With LAK with a full core hole on r2SCAN geometries, we obtain for an O atom (neighbours Zn at 2.05 Å (which has 4 O), In at 2.13 Å (5 O), In at 2.14 Å (5 O), In at 2.24 Å (5 O)) in amorphous InGaZnO<sub>4</sub> quenched at 270 K/ps (defect-free, melt-quenched sample 8, broadened by 1 eV, energy scale aligned to the experimental peak of ZnO) (remark: not checked against measurements; a learned potential made the glass) an absolute height of the 1st of 3 peaks in the oxygen K-edge absorption spectrum of 1.23 Mb, an O K-edge absorption cross section at the 2nd of 3 peaks of 0.68 Mb and an O K-edge XANES intensity at the top of peak 3 of 3 (as a cross section) of 0.49 Mb. With r2SCAN with a full core hole, we obtain for an O atom (neighbours Zn at 1.90 Å (which has 4 O), Zn at 1.99 Å (5 O), In at 2.18 Å (5 O), Ga at 2.19 Å (5 O)) in amorphous multicomponent oxide with In, Ga and Zn cations in a mole ratio of 2:1:3 (defect-free, melt-quenched sample 2, broadened by 1 eV, energy scale aligned to the experimental peak of ZnO) (remark: not checked against measurements; a learned potential made the glass) an absolute height of the 1st of 2 peaks in the oxygen K-edge absorption spectrum of 1.14 Mb and an O K-edge absorption cross section at the 2nd of 2 peaks of 0.85 Mb. With r2SCAN with a full core hole, we obtain for an O atom (neighbours Ga at 1.84 Å (which has 4 O), Ga at 1.85 Å (4 O), Ga at 1.97 Å (5 O)) in indium gallium oxide (amorphous, 1 In per 5 Ga) (defect-free, melt-quenched sample 1, broadened by 1 eV, energy scale aligned to the experimental peak of ZnO) (remark: not checked against measurements; a learned potential made the glass) an absolute height of the 1st of 2 peaks in the oxygen K-edge absorption spectrum of 1.31 Mb and an O K-edge absorption cross section at the 2nd of 2 peaks of 0.70 Mb. With LAK with a full core hole on r2SCAN geometries, we obtain for an O atom (neighbours Ga at 1.91 Å (which has 5 O), Zn at 1.92 Å (4 O), In at 2.44 Å (6 O)) in amorphous multicomponent oxide with In, Ga and Zn cations in a mole ratio of 1:4:1 (defect-free, melt-quenched sample 3, broadened by 1 eV, energy scale aligned to the experimental peak of ZnO) (remark: not checked against measurements; a learned potential made the glass) an absolute height of the 1st of 4 peaks in the oxygen K-edge absorption spectrum of 1.19 Mb, an O K-edge absorption cross section at the 2nd of 4 peaks of 0.62 Mb, an O K-edge XANES intensity at the top of peak 3 of 4 (as a cross section) of 0.59 Mb and an O K-edge XAS peak cross-section (peak 4 of 4) of 0.47 Mb.